Computed values

| Crystal | Symmetry | Functional | Remark | Excess enthalpy over a mechanical mixture of I-4 Hf3Te and I-4 Hf3S [meV per atom] |
|---|---|---|---|---|
| Hf12TeS3 | P1 | SevenNet-l3i5 (machine-learned potential) | doubtful | -2.725 |